Calculations on La$_4$O$_4$Se$_3$ (space group #38) with at 0 K, r2SCAN+rVV10 yield a largest clamped Pockels coefficient r of 10.77 pm/V, a largest clamped n³r of 324.1 pm/V and a clamped n³r over the permittivity along the field in the best direction of 25.35 pm/V.
With r²SCAN, we obtain for Ba$_2$K$_2$O$_3$ (space group #12) a lattice thermal conductivity along a at 300 K by the Boltzmann equation in r2SCAN of 1.65 W/(m K), a lattice thermal conductivity along b at 300 K by the Boltzmann equation in r2SCAN of 2.59 W/(m K), a lattice thermal conductivity along c at 300 K by the Boltzmann equation in r2SCAN of 1.46 W/(m K), a free path beyond which half of the heat is carried at 300 K by the Boltzmann equation in r2SCAN of 18.4 nm, a mean lattice thermal conductivity with one isotope of each element at 300 K by the Boltzmann equation in r2SCAN of 1.87 W/(m K) and a share of the heat-carrying phonons' scattering that is by four-phonon collisions at 300 K by the Boltzmann equation in r2SCAN of 9.0 %.